At the DFT-r2SCAN level, Cu2ZnSnSe3Te in Cm (+2.4% biaxial strain in the (001) plane, other dimensions held) (remark: without LO-TO splitting) shows a maximum zone-center phonon frequency (no LO-TO splitting) of 206 1/cm.